Computed values

With r²SCAN, we obtain for Ru on the Si site at the (114)[1-10] symmetric tilt grain boundary in C11b WSi2 (Si substitutional site, 0.2 Å off the boundary plane, 1 solute/0.82 nm²) (remark: not checked against measurements) an energy of the segregated solute minus that of the solute on a substitutional site in bulk WSi2 of -3.67 eV.